Simulation summary

When the (0001) surface plane of Hf$_2$Al$_3$C$_4$ (P6$_3$/mmc) is calculated with the study of adsorption in HSE06+D4 (starting from r2SCAN's structures), the adsorption energy ΔE_Cl calculated with HSE06+D4 is -2.79 eV, the ΔE$_{ads}$(NH$_3$) at the HSE06-D4 level is -1.62 eV and the E$_{ads}$(Cl) − E$_{ads}$(NH$_3$) (HSE06+D4) is -1.17 eV. We ran the study of adsorption in HSE06+D4 (starting from r2SCAN's structures) on the (02$\bar{2}$1) surface plane of La$_2$AgAl$_3$ (R$\bar{3}$m) and found that its adsorption energy ΔE_Cl calculated with HSE06+D4 is -2.71 eV, its ΔE$_{ads}$(OH) at the HSE06-D4 level is -2.00 eV and its E$_{ads}$(Cl) − E$_{ads}$(OH) (HSE06+D4) is -0.714 eV. We ran the study of adsorption in HSE06+D4 (starting from r2SCAN's structures) on the (110) surface plane of TiPd$_2$Al$_3$ (P4/mmm) and found that its adsorption energy ΔE_Cl calculated with HSE06+D4 is -1.748 eV. When the (11$\bar{2}$2) surface plane of Ti$_5$Si$_3$C (P6$_3$/mcm) is calculated with the study of adsorption in HSE06+D4 (starting from r2SCAN's structures), the adsorption energy ΔE_Cl calculated with HSE06+D4 is -2.91 eV. When the (0001) surface plane of Ti$_2$IrGa$_3$ (P6$_3$/mmc) is calculated with the study of adsorption in HSE06+D4 (starting from r2SCAN's structures), the adsorption energy ΔE_Cl calculated with HSE06+D4 is -2.28 eV. We ran the study of adsorption in HSE06+D4 (starting from r2SCAN's structures) on the (100) surface plane of Mg$_3$GaN (Pm$\bar{3}$m) and found that its adsorption energy ΔE_Cl calculated with HSE06+D4 is -2.39 eV. When the (111) surface of Al (Fm-3m) is calculated with the study of adsorption in HSE06+D4 (starting from r2SCAN's structures), the adsorption energy ΔE_Cl calculated with HSE06+D4 is -1.33 eV. When the (210) surface plane of Ni$_4$GeB (P2$_1$/m) is calculated with the study of adsorption in HSE06+D4 (starting from r2SCAN's structures), the adsorption energy ΔE_Cl calculated with HSE06+D4 is -1.626 eV. We ran the study of adsorption in HSE06+D4 (starting from r2SCAN's structures) on the (11$\bar{3}$) surface plane of SrPt$_2$Al$_3$ (C2/m) and found that its adsorption energy ΔE_Cl calculated with HSE06+D4 is -2.16 eV, its ΔE$_{ads}$(OH) at the HSE06-D4 level is -1.97 eV and its E$_{ads}$(Cl) − E$_{ads}$(OH) (HSE06+D4) is -0.19 eV. When the (112) surface plane of pentamagnesium digallide (Mg$_5$Ga$_2$) (Ibam) is calculated with the study of adsorption in HSE06+D4 (starting from r2SCAN's structures), the adsorption energy ΔE_Cl calculated with HSE06+D4 is -2.34 eV. We ran the study of adsorption in HSE06+D4 (starting from r2SCAN's structures) on the (110) surface plane of Ti$_2$PdCu$_2$ (P4/nmm) and found that its adsorption energy ΔE_Cl calculated with HSE06+D4 is -2.57 eV. We ran the study of adsorption in HSE06+D4 (starting from r2SCAN's structures) on the (001) surface plane of SmNiSb$_2$ (P4/nmm) and found that its adsorption energy ΔE_Cl calculated with HSE06+D4 is -2.52 eV.